crystal; symmetry; system; functional; remark; surface energy per unit area [J/m²]
Ag2PtMg6(10-11); P-3m1; film 3.7 angstroms in thickness; WC; doubtful: it includes the strain energy of another functional's geometry; 1.1
Zn3Cu2Sc2(100); C2/m; film 12.5 angstroms in thickness; LDA; doubtful: it includes the strain energy of another functional's geometry; 1.9
PtIrZr2Si2(100); Pmn2_1; film 5.8 angstroms in thickness; optB88-vdW; doubtful: it includes the strain energy of another functional's geometry; 2.4
PtRuTa2(100); I4/mmm; film 6.1 angstroms in thickness; r2SCAN+D3(BJ)-ATM+SOC; -; 3.2
SnScSr(100); P4/nmm; film 4.8 angstroms in thickness; HSE06; doubtful: it includes the strain energy of another functional's geometry; 0.8
Cu2MoTi5(100); I4/mmm; film 4.4 angstroms in thickness; PET-MAD-S 1.6 (machine-learned potential); -; 2.1
VTiNb2O8(100); Cmmm; film 9.9 angstroms in thickness; PBEsol; doubtful: the cell isn't fully relaxed; 1.0
Rh5ZrSc4(110); P4/mmm; film 4.5 angstroms in thickness; PBEsol; -; 1.7
In2GeSTe2(110); I4mm; film 8.9 angstroms in thickness; LDA; doubtful: it includes the strain energy of another functional's geometry; 0.3
WSc(100); P4/nmm; film 11.2 angstroms in thickness; r2SCAN+SOC; doubtful: it includes the strain energy of another functional's geometry; 2.3
MoTaN(11-20); R3m; film 5.9 angstroms in thickness; MACE-MPA-0 (machine-learned potential); -; 2.2
Ga2Pd3Mn(110); P4/mmm; film 4.4 angstroms in thickness; r2SCAN; -; 1.1
PtU(11-20); R-3m; film 8.5 angstroms in thickness; PBEsol+SOC; doubtful; 1.9
InZn3Ag3(0001); P6_3/m; film 7.0 angstroms in thickness; MACE-MPA-0 (machine-learned potential); -; 0.6
Rb2PuCl6; P-3m1; (10-10) surface, 18.8 Å film; PBEsol+U; doubtful: it includes the strain energy of another functional's geometry; 0.1
Al4Cu5Ni(010); Cm; film 4.1 angstroms in thickness; HSE06; doubtful: it includes the strain energy of another functional's geometry; 1.4
gadolinium disulfide (GdS2); P2_1/c; (001) slab, film 7.8 angstroms in thickness; PET-OMat-S+D3(BJ) (machine-learned potential); -; 1.0
Pd8Zn2As; Immm; (001) surface, 6.6 Å film; PBEsol; -; 1.5
La3Zn2Al; P4/mmm; (110) surface, 13.0 Å film; HSE06; doubtful: it includes the strain energy of another functional's geometry; 0.8
AlCu6Y2(10-10); P-3m1; film 13.9 angstroms in thickness; r2SCAN+SOC; doubtful: it includes the strain energy of another functional's geometry; 1.3
Sn5SSe4; C2/m; (100) surface, 6.0 Å film; PET-OMat-S (machine-learned potential); -; 0.3
GaRhLa(100); P4/nmm; film 4.3 angstroms in thickness; PET-MAD-S 1.6 (machine-learned potential); -; 1.1
fluorite-type Ga2Au(111); -; film 7.0 angstroms in thickness; r2SCAN; -; 0.7
Rh8V(110); I4/mmm; film 11.3 angstroms in thickness; MS1; doubtful: it includes the strain energy of another functional's geometry; 2.6